When rock-salt BaO [Fm-3m] is calculated with PBE, the volume per atom is 21.6 Å³ per atom.